{"formula": "tetragonal AgGaNi₂", "sg": "I4/mmm", "xc": "r²SCAN-L", "DOS within ~0.2 eV of EF [states/eV per atom]": 0.372, "mean Fermi speed [10⁵ m/s]": 6.558}
{"formula": "cubic CuInSb", "sg": "F4̄3m", "xc": "GGA-PBEsol", "remark": "without LO-TO splitting", "maximum zone-center phonon frequency (no LO-TO splitting) [cm⁻¹]": 126}
{"formula": "hexagonal As₃YZn₃", "sg": "P6₃/mmc", "case": "using the YZn₃P₃ cell parameters", "xc": "HSE", "calculated min. direct gap [eV]": 1.652}
{"formula": "tetragonal Cu₂MoNi", "sg": "P4/mmm", "case": "using the MoRu₂Ni cell parameters", "xc": "PBEsol+DMFT", "long-time d-shell moment in the paramagnet (maximum over sites) [μB]": 1.515, "largest instantaneous d-shell moment m_inst [μB]": 2.344}